Computed values

At the PBE level, Pb$_2$ZrTiO$_6$ (lead zirconium titanium oxide) in P4/mmm, #123 (under an applied pressure of 4.5 GPa) shows a calculated lowest direct bandgap of 1.538 eV.